Simulation summary

According to DFT (PBEsol), Zr<sub>3</sub>Ta<sub>6</sub>BC<sub>2</sub> [C2/m] has an energy of formation of -0.4 eV/atom.
At the MACE-MPA-0 (machine-learned potential) level, MgCd<sub>2</sub>PClI<sub>2</sub> [Pm] shows an energy of formation of -0.8 eV/atom.
According to DFT (r2SCAN), AlIn3Se4 [Pm-3m] has an energy of formation of -0.5 eV/atom.
According to r2SCAN+SOC, Pd<sub>2</sub>Al [C2/m] has an energy of formation of -0.7 eV/atom.
Experimentally, ZnGeP2 (I-42d) has a formation enthalpy of -96.7 kJ/mol. At the DFT (LDA) level, chalcopyrite ZnGeP2 [I-42d] shows an energy of formation of -0.2 eV/atom.
According to DFT (r2SCAN), RbBaBO<sub>3</sub> [C2/m] has an energy of formation of -2.6 eV/atom.
At the DFT (PBEsol) level, MgCdZn<sub>5</sub>Se<sub>7</sub> [R3m] shows an energy of formation of -0.7 eV/atom.
At the r2SCAN+D3(BJ) level, Ba2Bi2O2Te3 [C2/m] (remark: doubtful: it includes the strain energy of another functional's geometry) shows an energy of formation of -1.6 eV/atom.
According to MACE-MPA-0 (machine-learned potential), WPtNi [I4mm] has an energy of formation of -0.1 eV/atom.
According to MACE-MPA-0 (machine-learned potential), ordered GeS<sub>0.2</sub>Te<sub>0.8</sub> [R-3m] has an energy of formation of -0.1 eV/atom.
At the DFT (r2SCAN) level, Bi<sub>2</sub>MoO<sub>6</sub> [I-42m] shows an energy of formation of -1.6 eV/atom.
As measured, Ni3Sn (LT, P63/mmc) has a formation enthalpy of -99.6 kJ/mol (298 K, nominal composition Ni0.74Sn0.26, tin solution calorimetry). According to SOGGA, Ni3Sn [I4/mmm] has an energy of formation of -0.3 eV/atom.
According to DFT (r2SCAN), ordered CdSe<sub>0.6</sub>Te<sub>0.4</sub> [Immm] has an energy of formation of -0.5 eV/atom.
At the DFT (r2SCAN) level, BaPd<sub>2</sub>Si [R-3m] shows an energy of formation of -0.7 eV/atom.
At the DFT (r2SCAN) level, CsRbSe [F-43m] shows an energy of formation of -1.3 eV/atom.
At the optB88-vdW level, TaPdRhAl [I4/mmm] shows an energy of formation of -0.7 eV/atom.